{"compound": "barium ruthenium phosphide BaRu2P2", "space_group": "No. 139", "system": "constrained to the BaFe2P2 lattice", "method": "DFT (PBEsol)", "density of states within about 0.2 eV of the Fermi level [states/eV per atom]": 0.425, "Drude plasma energy (mean over directions) [eV]": 3.770, "Drude plasma energy (in the basal plane) [eV]": 4.334, "Drude plasma energy (along c) [eV]": 2.249, "resistivity times mean free path, ρλ (mean over directions) [10⁻¹⁶ Ω m²]": 17.32, "resistivity times mean free path, ρλ (in the basal plane) [10⁻¹⁶ Ω m²]": 13.27}
{"compound": "GaAlO3", "space_group": "R32", "method": "PET-OMAD-S (machine-learned potential)", "lowest optical phonon at the zone centre (negative if imaginary) [cm⁻¹]": 187.7}